non-crystalline InGaZnO4 formed by cooling at 270 kelvin per picosecond, Ga atom (bonded to 4 O at 1.78 to 1.86 Å), quenched sample no. 7, free of defects by r2SCAN with semicore states (remark: such values missed their lab check; a learned potential made the glass) -> ⁷¹Ga quadrupolar coupling constant C_Q -16.2 MHz